| crystal | case | theory | remark | isotropic ¹¹⁵In HFCC [MHz] | weakest principal hyperfine coupling to the indium-115 nucleus [MHz] | intermediate-magnitude principal value of the ¹¹⁵In hyperfine tensor [MHz] | largest-magnitude principal value of the ¹¹⁵In hyperfine tensor [MHz] |
|---|---|---|---|---|---|---|---|
| amorphous-phase InGaZnO4 | In atom (neighbours O at 2.10, 2.14, 2.19, 2.21 and 2.25 Å; nearest metal In at 3.23 Å; 4.96 Å from the defect) at an O vacancy (charge +1; the missing O was bonded to 1 In, 1 Ga and 2 Zn; nearest metals Ga at 1.9 Å, Zn at 2.2 Å, Zn at 2.3 Å, In at 2.5 Å and Zn at 3.3 Å) | r2SCAN | not checked against measurements; a learned potential made the glass; it may ionize in a larger cell; this method's Ga and In couplings were 30 to 70% too small in two measured radicals; the isotropic part lacks core polarization; this form is never the stable one in HSE06 | 261 | 258 | 259 | 267 |